PW91 run on rock-salt HfN (Fm-3m), W substituting for Hf, 25% W finished: D(E) averaged from about 0.4 eV below to about 0.4 eV above E_F = 0.382 states/eV per atom
DFT (PBE) run on CuZnSe2 (R3m, no. 160), In substituting for Cu (InCu), 1 in 7 finished: D(E) averaged from about 0.4 eV below to about 0.4 eV above E_F = 0.432 states/eV per atom